Calculated properties

A surface As atom (bonded to H and 3 In; 0.4 Å below the adsorbate-free surface's top heavy atom) beside the adsorbed product of the step MeOH → OMe* + H* (MeOH dissociates at a bond to H) on pristine InAs (110) facet (coverage 0.64 per nm²) was studied in r2SCAN ΔSCF on r2SCAN+rVV10 geometries (remark: its lab check passed, but had no case like this; its calibration, in a metal, may not carry over; the product may have lower forms), where its As 3d5/2 binding energy (referenced to the vacuum level of the adsorbate-free surface, calibrated to one measured line) equals 45.97 eV.
The H_i–Hf_Al pair in AlN (charge +1, spin 1/2, about Cs symmetry, nucleus: Hf with 5 N at 2.03 to 2.92 Å and 1 H at 2.08 Å, part of the defect, 2.08 Å from the atom with the most spin) was studied in hybrid DFT (HSE06) (remark: this charge is never the stable one), where its Voronoi atomic spin population ρ equals 0.017 electrons, its Ns↑ − Ns↓ in the atom's PAW sphere equals -0.001 electrons, its p-orbital spin population in the atom's PAW sphere equals 0.006 electrons and its d-orbital spin population in the atom's PAW sphere equals 0.014 electrons.
Zn_Si defect near the interface between amorphous SiO2 and the amorphous InGaZnO4 beneath it (5.3 Å into the amorphous SiO2 from interface 1, at a site bonded to 4 O, Fermi level at the VBM of amorphous InGaZnO4, against hcp Zn and Si) was studied in hybrid DFT (HSE06) (remark: one site in one model; a hybrid's energy for a metal is a doubtful reference; not checked against measurements), where its ΔEf, charge state 0 equals 8.80 eV, its ΔEf, charge state -1 equals 11.36 eV and its ΔEf, charge state -2 equals 13.86 eV.
gaseous Sb(CF3)Cl2 (name: dichloro(trifluoromethyl)antimony) was studied in binary-encounter-Bethe (BEB) theory on Hartree-Fock orbitals with an ωB97M-V threshold (remark: this method missed its lab check), where its peak total electron-impact ionisation cross-section equals 13.3 Å².
Within r2SCAN+rVV10 + harmonic transition-state theory on rescaled r2SCAN geometries and vibrations, C interstitial migration in hexagonal Zr in P6_3/mmc, No. 194 (in the slowest direction, along [001]) (remark: the same calculation in r2SCAN missed its lab check on diffusivities) is found to have a log10 of the diffusion coefficient in m²/s at 100 °C of -38.1, a log10 of the diffusion coefficient in m²/s at 400 °C of -23.7, a log10 of the diffusion coefficient in m²/s at 800 °C of -17.0, an apparent activation energy of the diffusion coefficient at 400 °C of 2.39 eV and a base-10 logarithm of the Arrhenius prefactor for diffusion in m²/s at 400 °C of -5.8.
Within PBE0-D3(BJ) on r2SCAN+rVV10 geometries, one H2O molecule in amorphous Si4O5N2 (at one cell's bottleneck, in a ring of 7 Si, 3 N and 4 O atoms, centred 2.07 Å from the nearest atom of the undisturbed glass, closest contact H to O 1.73 Å) (remark: not checked against measurements; a learned potential made the glass; for the intact gas, which may also react with the glass; a lower path may be missing) is found to have a permeation barrier (highest point on the lowest-barrier path through the glass, relative to the free gas) of 1.01 eV and an activation energy for diffusion, from the most stable site to the top of the easiest path through the glass of 1.60 eV.
Within r2SCAN+rVV10, a top Hf atom (originally bonded to 6 F) carrying 4 CH3COO (the surface has 4 F fewer) on HfF4(100) surface (1.52 nm² cell) (remark: a state may be metastable) is found to have a Bader atomic charge of Hf of 2.90 e, a combined Bader charge of the ligands of -2.62 e, an outward atomic displacement of Hf of 0.19 Å, a shortest bond length between the Hf atom and the surface of 2.10 Å and a number of bonds anchoring the hafnium atom to the surface that remain of 4.
Within TASK, a regular Ge-Ge bond with added N near the interface of GeO2 on Ge(001) (1.1 Å into the Ge from interface 1) (remark: one site in one model; a metastable level in HSE06; a nearby site is lower; a lower state of another sort isn't counted; the same calculation in HSE06 missed its lab check) is found to have a thermodynamic charge-state transition energy (0/-1) from the top of the germanium valence band of 0.23 eV.
Within HSE06 ΔSCF on r2SCAN geometries, an O atom (neighbours Ga at 1.79 Å (which has 4 O), Ga at 1.91 Å (5 O), Ga at 2.01 Å (4 O); 2.52 Å from the defect) at interstitial H (charge -1; as H on metal; nearest metals Ga at 1.6 Å, Ga at 2.3 Å, Ga at 2.6 Å, Ga at 3.0 Å and Ga at 3.2 Å) in amorphous gallium-zinc oxide (5:1 Ga:Zn) (remark: not checked against measurements; a learned potential made the glass; usually not the lowest form at this charge; without the cell's charged background, about 0.2 eV higher per unit of positive charge) is found to have an O 1s core-level shift (CLS) from the mean O binding energy in the pristine film of -0.46 eV.
Within r2SCAN on r2SCAN+rVV10 geometries, a Cl atom (bonded to Hf; one of 4 alike) of intact adsorbed HfCl4 on α-cristobalite SiO2(101) surface with 4.9 OCH3 groups per nm² (coverage 0.61 per nm²) is found to have an atoms-in-molecules (AIM) charge on Cl in the ground state of -0.64 e, a Bader charge on Cl in the core-hole state, including the charge of the hole of 0.06 e, a Bader electron gain ΔN of the adsorbate in response to core ionization (overestimates the transferred charge) of 0.11 and a range of initial-state Cl 2p3/2 core-level shifts among like atoms (max − min) of 0.52 eV.
Within DD-PBE0 on HSE06 geometries, a manganese substitutional in cubic diamond (carbon) (net charge +1, S = 1 spin state, roughly trigonal (C_3v)) is found to have a total carbon spin population of -0.15 electrons and a total manganese spin population of 2.15 electrons.
the aqueous cleavage of the Si-H bond of SiF3-H by F⁻ with NH4⁺ (3 further explicit waters, etchant at 1 mol/L, its parts already together, an alternative to the lowest path found, associative path) was studied in r2SCAN-D4/SMD//B3LYP-D4 (remark: this method missed its lab check; rough, as a constrained structure stands in for a saddle), where its largest free energy barrier at 25 °C measured from the reactants or any preceding minimum equals 55.4 kJ mol⁻¹.